Computed values

cubic Mo1 Ti1 [No. 227] by r2SCAN → average volume per atom 16 Å^3/atom
Mg3ZnO4 [Pmm2] by PBEsol → average volume per atom 11 Å^3/atom
rhombohedral B1 Ga3 Sb4 [No. 160] by r2SCAN → average volume per atom 26 Å^3/atom
Pd7Ni [Fm-3m] by EAM (force field) → average volume per atom 14 Å^3/atom
MgIn2Se4 [I-4] by PBEsol → average volume per atom 28 Å^3/atom
LaYCu2Ga2 [P-3m1] by r2SCAN → average volume per atom 21 Å^3/atom
rhombohedral Cd4 Mg1 Se5 [No. 160], (0001)-plane biaxial strain: +1.2% by r2SCAN → average volume per atom 29 Å^3/atom
Pt4GeSi [P4/mmm] by PBEsol → average volume per atom 16 Å^3/atom